Calculated properties

Q: What does LAK on r2SCAN geometries give for an O atom (bonded to 1 In and 3 Ga at 1.88 to 2.33 Å) in amorphous In-Ga oxide (In:Ga = 1:2) (defect-free, quenched sample 3) (remark: such values missed their lab check; a learned potential made the glass)?
A: The ¹⁷O C_Q is 1.85 MHz.

Task: estimate the PBE0-D3(BJ)//ωB97X-D3(BJ) result for the oxidative addition [Rh(Me-amd)(CO)] + CH<sub>4</sub> → [RhH(Me-amd)(CH<sub>3</sub>)(CO)] in the gas phase (Me-amd: N,N'-dimethylacetamidinate) (remark: the same calculation in ωB97M-V missed its lab check on activation energies).
Answer: enthalpy barrier at 298 K with respect to the free reactants on the singlet potential energy surface -19.0 kJ mol⁻¹

Task: estimate the optB88-vdW//rev-vdW-DF2 result for BH<sub>3</sub> adsorbed on B-precovered Rh(211) with 10.3 B atoms per nm² (1.07 nm² cell) (remark: the same calculation in rev-vdW-DF2 missed its lab check on clean surfaces).
Answer: adsorption energy ΔE<sub>ads</sub> (exothermic negative) -2.40 eV and adsorption energy relative to that on the clean surface (positive = destabilized) 0.12 eV

Q: What does binary-encounter-Bethe (BEB) theory on G0W0 levels//ωB97X-D3(BJ) give for gaseous SrCp2 (name: bis(cyclopentadienyl)strontium) (remark: not checked against measurements)?
A: The Maxwellian-averaged ionization rate coefficient at an electron temperature of 2 eV is 1.7e-15 m³/s, the Maxwellian-averaged ionization rate coefficient at an electron temperature of 3 eV is 1e-14 m³/s, the Maxwellian-averaged ionization rate coefficient at an electron temperature of 5 eV is 5.2e-14 m³/s and the Maxwellian-averaged ionization rate coefficient at an electron temperature of 10 eV is 2.3e-13 m³/s.

Q: What does r2SCAN on r2SCAN+rVV10 geometries give for a surface O atom (bonded to H and Hf, and to Al of the adsorbate; donating an H bond to O; 0.2 Å below the adsorbate-free surface's top heavy atom) beside the adsorbed product of the step O-AlMe2* + H2O → O-AlMe(OH)* + CH4 (earlier: AlMe3 monomer binds at O-H and loses Me as CH4) on amorphous HfO2 with 6.7 OH per nm² (coverage 0.84 per nm²) (remark: one small patch, and a learned potential made the glass; the product may have lower forms)?
A: The atoms-in-molecules (AIM) charge on O in the ground state is -1.46 e and the Bader charge of O with the core hole (hole charge included) is -1.06 e.

Q: What does rev-vdW-DF2 give for the band of the rock of CH3 bonded to N (mixed with the antisymmetric deformation of CH3 bonded to N; the highest in wavenumber of 3 such; one mode per cell) at the reacting site after the step SiMe3(NMe2) → SiMe3* + NMe2* on bare (0001) facet of β-phase Si<sub>3</sub>N<sub>4</sub> (1.5 nm² cell) (remark: such values missed their lab check in r2SCAN+rVV10; the product may have lower forms)?
A: The harmonic frequency ω is 1273 cm^-1.

Q: What does r2SCAN+rVV10//rev-vdW-DF2 give for SiCl<sub>4</sub>* scission to SiCl<sub>3</sub>* + Cl* on Si-terminated NiSi<sub>2</sub> (111) precovered by 8.7 Cl nm⁻² (1.15 nm² cell) (remark: the same calculation in rev-vdW-DF2 missed its lab check on clean surfaces' barriers; the barrier may be too high, as the path starts above the reactants' lowest state; the surface itself rearranges; the layer rearranges into a higher form than its reference, and a lower one may exist; the barrier may be too low, as DFT didn't follow the whole path)?
A: The saddle-point energy with respect to the gaseous reactant is 2.98 eV.

Q: What does optB86b-vdW give for a bilayer of boron phosphide on WSSe (S-W-Se from the bottom) in AbA Ca stacking (sites lettered from the bottom, anions in capitals, strained to a common lattice) (remark: not checked against measurements)?
A: The valence band edge referenced to the upper vacuum level is -5.046 eV and the conduction band minimum relative to the top vacuum level is -4.354 eV.

Q: What does r2SCAN meta-GGA give for a sodium dopant on an aluminum site in hexagonal Ta<sub>2</sub>AlC (space group P6<sub>3</sub>/mmc)?
A: The magnetic moment on the Na atom is 0 Bohr magnetons, the defect relaxation volume is 6.0 Å^3, the shortest Na-Ta interatomic distance is 2.91 angstrom and the shortest Na-Al interatomic distance is 3.05 angstrom.

Task: estimate the harmonic transition-state theory on optB88-vdW//rev-vdW-DF2 result for the reaction Al(Me-amd)(C2H5)2* → Al(Me-amd)(C2H5)* + C2H5* on Al-terminated Ni2Al3(10-11) (Me-amd: N,N'-dimethylacetamidinate) (remark: the same calculation in rev-vdW-DF2 missed its lab check on barriers; further bonds break past the saddle).
Answer: 200 °C forward rate constant, log10(k/s⁻¹) 5.4, 300 °C forward rate constant, log10(k/s⁻¹) 6.9, 400 °C forward rate constant, log10(k/s⁻¹) 8.0, log10(k<sub>rev</sub>/s⁻¹) at 300 °C, per site at unit coverages -1.4 and log10 of the reactive sticking probability at 300 °C 0.0

Task: estimate the HSE06 hybrid DFT result for Ga on Al's site next to a vacancy of O in α-Al2O3 (space group R-3c) (in its lowest form at each charge) (remark: not checked against measurements).
Answer: ΔE^f (q = 0, hydrostatic, ΔV/V<sub>0</sub> = -1.5%) 28 meV, ΔE^f (q = 0, hydrostatic, ΔV/V<sub>0</sub> = +1.5%) -37 meV, strain-induced shift in formation energy under -2% in-plane biaxial strain on (001), charge state q = 0 24 meV, strain-induced shift in formation energy under +2% in-plane biaxial strain on (001), charge state q = 0 -76 meV, change in defect formation energy at -1% strain under uniaxial stress along [100] for charge state 0, most favorable orientation -32 meV and change in defect formation energy at +1% strain under uniaxial stress along [100] for charge state 0, most favorable orientation -56 meV

Task: estimate the binary-encounter-Bethe (BEB) theory on Hartree-Fock orbitals with an ωB97M-V threshold result for gaseous C(OH)2 (name: dihydroxocarbon) (remark: this method missed its lab check).
Answer: peak value of the total electron ionisation cross-section Q<sub>ion</sub> 5.18 Å²